Crystal; Symmetry; Case; Functional; Remark; Result
AlN; -; lithium at the aluminum position, net spin 1 μB at charge -1 and 0 μB at charge -2; r²SCAN; such energies were too low in their lab check; "photon energy of vertical emission on electron capture at charge -1, if radiative 2.84 eV; E_abs for electron photoemission to the conduction band from q = -2 (vertical) 4.07 eV; vertical emission energy for radiative capture of a hole by the defect in charge state -2 0.83 eV; vertical absorption energy for exciting a valence band electron to the defect at charge -1 2.07 eV"
Zn diffusion along the (21-31) twin boundary in hcp Ru; -; -; GGA-PBEsol; the same calculation in r2SCAN missed its lab check; "Em(Zn_Ru–V_Ru) along [-12-1-3] 1.95 eV; migration barrier of the pair of substitutional Zn and a vacancy on Ru sites (in the plane, perpendicular to [-12-1-3]) 1.95 eV; Zn interstitial(cy) migration barrier along [-12-1-3] 1.42 eV; migration barrier of the Zn interstitial or interstitialcy (in the plane, perpendicular to [-12-1-3]) 1.93 eV"
monoclinic ZrO2; P21/c; C on O's site next to Y on Zr's site, charge +2, spin 1/2, on the O site with 3 Zr at a mean 2.09 Å, about C1 symmetry, nucleus: Zr with 6 O at 2.04 to 2.32 Å and 1 C at 2.54 Å, 2.54 Å from the atom with the most spin; r2SCAN on HSE06 geometries; "the isotropic part lacks core polarization; in a test radical the isotropic part was over 25% off the all-electron value"; b(⁹¹Zr) (axial hf coupling, A∥ = a + 2b) -6.88 MHz
hydroxylated α-Al2O3(1-102), with 4.1 terminal OH and 4.1 bridging OH per nm², after adsorbing 0.8 HF per nm²; -; 1.22 nm² cell; r2SCAN+rVV10; "from a provisional projection; the starting surface has a lower form"; "average H–O ICOHP of added H bonded to 1 O -8.60 eV; ICOBI-derived mean bond order of H–O bonds formed by added H having 1 O in the first coordination shell 0.67"
Al- and W-codoped o-Hf0.5Zr0.5O2 (Pca2₁), Al at 6.25% and W at 3.12% of the cation sublattice; -; stress-free, one quasi-random Zr15Hf14Al2WO64 cell, lowest unconstrained path found for polarization reversal in 32 formula units; r2SCAN+rVV10; the saddle is unconfirmed; "transition-state volume per cation 33.65 Å^3; calculated bandgap (at the transition state) 3.1 eV"
molybdenite (MoS2); P63/mmc; rhenium–carbon complex (Re_Mo–C_S), 2H polytype, at the measured lattice, charge +1, Cs symmetry; r²SCAN; -; "d(C–Re) at the defect 2.002 Å; net integrated spin magnetization 0 μ_B"
amorphous SiO2 with 4.1 OH per nm²; -; band of the umbrella of CH3 bonded to Si (2 modes per cell) at the reacting site after the step O-H* + SiMe3(OMe) → O-SiMe2(OMe)* + CH4, 1.5 nm² cell; rev-vdW-DF2; "not checked against measurements; one small patch, and a learned potential made the glass; the product may have lower forms"; IIR per cell (E ⊥ surface) 23 km/mol
p(2×2) asymmetric-dimer reconstruction of clean Si(100); -; Cl atom (bonded to Si of the surface) of reacted TaCl5 (split into Cl4Ta (on Si) and Cl (on Si)), coverage 0.85 per nm²; r2SCAN ΔSCF on r2SCAN+rVV10 geometries; "not checked against measurements; other products may be lower"; "ΔBE Cl 2p3/2 vs. gaseous TaCl5 reference averaged over 5 Cl atoms bonded to Ta -1.98 eV; initial-state effect on the chlorine 2p3/2 binding-energy shift with respect to Cl bound to Ta in gas-phase TaCl5, an average over 5 such atoms -0.40 eV; final-state (screening) contribution to the Cl 2p3/2 binding-energy shift relative to Cl bonded to Ta in gaseous TaCl5, averaged over 5 such atoms -1.58 eV"
SnF4(001); -; reaction Sn* + NMe3(g) → Sn(NMe3)* at a top Sn atom (originally bonded to 6 F), 1.65 nm² cell; rev-vdW-DF2//r2SCAN+rVV10; not checked against measurements; reaction energy of the ligand's uptake -1.95 eV
Si diffusion along the Σ7 (321)[-111] symmetric tilt grain boundary in fcc Al; -; -; RPBE; the same calculation in r2SCAN missed its lab check; ΔE_seg (reference: most stable solute site in bulk Al, negative = segregation favored) -0.28 eV
AlH2F(ads) → AlH2(ads) + F(ads) on Al-terminated Ni2Al3(10-11); -; -; rev-vdW-DF2; this method puts whole depositions too far uphill; reaction energy with each species adsorbed separately 0.07 eV
bare (100)-oriented ZrN surface; -; ordered monolayer of the amine C18H39N (R-NH2 → RNH2*, R = octadecyl); r2SCAN+rVV10 on rev-vdW-DF2 geometries; "not checked against measurements; a small difference, which magnifies errors"; "differential reaction energy per molecule from 3.18 to 3.82 molecules/nm² (negative = favorable) -2.6 eV; differential reaction energy per molecule from 3.82 to 4.77 molecules/nm² (negative = favorable) -1.5 eV"
amorphous InZnO_x (In/Zn = 1/3); -; "O atom (bonded to 1 In and 3 Zn; 3.77 Å from the defect) at two interstitial H from a split H2 (charge 0; as one H on metal and a hydroxyl; the metals nearest to either H are Zn at 1.6 Å, Zn at 1.7 Å, Zn at 2.5 Å, Zn at 2.5 Å and In at 2.7 Å)"; LAK on r2SCAN geometries; "such values missed their lab check; a learned potential made the glass; includes a lasting rearrangement of the glass"; C_Q(¹⁷O) 5.05 MHz
AsGa; -; interstitial molybdenum atom, net spin 2 μB at charge +2 and 1 μB at charge +1; HSE06; -; "generalized coordinate change ΔQ, charge states +2/+1 2.59 amu^½ Å; ΔR_max between charge states +2 and +1 0.12 Å"
a P vacancy near the interface of pseudomorphic In0.5Ga0.5P on GaAs(001); -; 3.5 Å into the In0.5Ga0.5P from interface 1, at a site bonded to 2 Ga + 2 In, Fermi level at the VBM of GaAs, against black P; r²SCAN; "one site in one model; includes a wider rearrangement of the stack; not converged with the cell's size; not checked against measurements"; ΔHf (q = -3) 5.66 eV
a-In–Ga–Zn–O with cation ratio In:Ga:Zn = 2:1:3; -; H on metal at an O vacancy holding one H (charge +1); r²SCAN; "such values missed their lab check, which had only other elements; a learned potential made the glass; some sites include a lasting rearrangement of the glass"; size of the quadrupole coupling C_Q of ²H, mean over the 6 sites where it's bonded to 1 In and 1 Zn 0.050 MHz
amorphous GaZnO_x (Ga/Zn = 1/5); -; O atom (neighbours Zn at 1.93 Å (which has 4 O), Zn at 2.01 Å (5 O), Zn at 2.04 Å (4 O), Zn at 2.08 Å (4 O)), defect-free, quenched sample 4, 1 eV broadening, energy scale calibrated to ZnO's measured peak; r2SCAN with half a core hole; "not checked against measurements; a learned potential made the glass"; "peak absorption cross section at the oxygen K edge (1st peak out of 2) 1.15 Mb; oxygen K-edge photoabsorption cross section at peak 2 of 2 0.78 Mb"
aqueous acid attack by H3O⁺ on cluster-modeled SiGe (SiH(GeH3)2-GeH3) with hydrolytic Si-Ge bond rupture; -; 3 further explicit waters, etchant at 1 mol/L, direct path with no adduct; ωB97M-V/C-PCM//B3LYP-D4; "this method missed its lab check; probably too high, as the hydronium must stay beside the bond"; "G_rel of the reactant complex (RC) at 25 °C, with the infinitely separated reactants set to zero 51.9 kJ/mol; ΔG‡ relative to separated reactants (Si–O forming, Si–Ge breaking, 2 H transfers, 25 °C) 193.2 kJ/mol; Gibbs free energy of the product complex relative to the separated reactants at 25 °C 17.9 kJ/mol"
rutile F2Mg; P42/mnm; rhodium at the magnesium position; r²SCAN; -; "minimum Rh–F interatomic distance in charge state -1 2.23 Å; magnitude of the Rh displacement from its lattice site for defect charge -1 0.00 Å"
α-TeO2; P41212; K on Te's site; HSE06; -; "maximum stable charge state 1 e; lowest value of q among the stable charge states -3 e"
gas-phase dissociative electron attachment e⁻ + La(NHMe)3 → La(NHMe)2 + NHMe⁻; -; -; r2SCAN-D4//ωB97X-D3(BJ); not checked against measurements; 0 K thermochemical limit for the reaction 3.21 eV
Al4AsSb3; P-43m; iron at the aluminum position, an ordered alloy; r2SCAN+rVV10 with HSE06 band edges; this method missed its lab check; "maximum stable charge state 0.00 e; lowest value of q among the stable charge states -1 e"
reaction of NH2OH, via its O atom, with the In2O3 cluster model In(OH)2(H2O)-OIn(OH)2(H2O) that breaks the In–O bond in aqueous solution; -; 3 further explicit waters, etchant at 1 mol/L, a path on which the metal first binds the new group; ωB97M-V/C-PCM//B3LYP-D4; "this method missed its lab check; includes the metal's uptake of water; the metal may hold too few waters; forms with a further bridge, which can be much lower, were left out"; "G_rel of the reactant complex (RC) at 25 °C, with the infinitely separated reactants set to zero -61.4 kJ/mol; first transition-state free energy referenced to the reactants at infinite separation (indium–nitrogen bond formation, 25 °C) -54.5 kJ/mol; Gibbs free energy of the first intermediate (bond intact, new non-water ligand on the metal) relative to the separated reactants at 25 °C -93.3 kJ/mol; ΔG of TS2 relative to the separated reactants (In–O formation and In–N cleavage, 25 °C) -40.5 kJ/mol; ΔG(separated reactants → Int2) at 25 °C, with the bond still intact and a new ligand other than water on the metal -70.3 kJ/mol; Gibbs free energy of the product complex relative to the separated reactants at 25 °C -40.4 kJ/mol"
monoclinic HfO2; -; titanium–indium complex (Ti_Hf–In_Hf), charge 0, spin 1/2, about C1 symmetry, nucleus: O with 1 Ti at 1.89 Å and 2 Hf at 2.15 to 2.19 Å, 2.59 Å from the atom with the most spin; r2SCAN on HSE06 geometries; a lower, rearranged state exists; "¹⁷O CQ -1.96 MHz; spin-up minus spin-down electron count in the atom's Voronoi cell 0.097 electrons"